RPBE//rev-vdW-DF2 run on cleavage of hydrogen from surface-bound CHOH, with COH and H both staying adsorbed, on Mo5Si3(110) terminated by silicon finished: forward activation barrier from the adsorbed reactant = 0.25 eV